reaction IrCp(CO)2* → Ir(cyclo[CCHCHCHCH])(CO)2* + H* on Ir(211) precovered with 5.5 H per nm², 1.82 nm² of surface per periodic cell / harmonic transition-state theory on optB88-vdW//rev-vdW-DF2 (remark: the same calculation in rev-vdW-DF2 missed its lab check on clean surfaces' barriers; an adsorbate's ring lies on the surface, and has nearly left its metal; may be too fast, as any rise to the separated fragments isn't counted) / log10 of the forward rate constant in s⁻¹ (200 °C): 7.7 / log10 of the forward rate constant in s⁻¹ (300 °C): 8.9 / log10 of the forward rate constant in s⁻¹ (400 °C): 9.7
reaction C2H2* → 2 CH* on Al-terminated θ-CuAl2(001) precovered with 5.5 N per nm², 1.46 nm² of surface per periodic cell / harmonic transition-state theory on rev-vdW-DF2 (remark: this method missed its lab check on clean surfaces' barriers; the surface itself rearranges; the layer rearranges into a higher form than its reference, and a lower one may exist; an adsorbed state may be short-lived; the barrier may be too high, as the path starts above the reactants' lowest state) / log10 of the forward rate constant in s⁻¹ (200 °C): 2.4 / log10 of the forward rate constant in s⁻¹ (300 °C): 4.2 / log10 of the forward rate constant in s⁻¹ (400 °C): 5.5